Task: estimate the transition-state theory on r2SCAN+rVV10 result for the reaction [C5H9O2]* + MoO2Cl2 → Cl* + [C5H9O2]MoO2Cl at a full inhibitor layer of pivalic acid (bound by tBuCOOH + OH* → C5H9O2* + H2O; 2.8 per nm²) on a-SiO₂ (4.1 OH/nm²) (1.45 nm² surface unit cell, gas-phase pressure of 10 Pa) (remark: not checked against measurements; one patch of a glass that a learned potential made; the slab has a lower form; with estimated vibrations).
Answer: log10 of the pre-exponential factor for the reaction from the adsorbed state in s⁻¹ at 400 °C 13.2 and log10 k_fwd (k_fwd in s⁻¹, adsorbed reactant) at 400 °C -0.1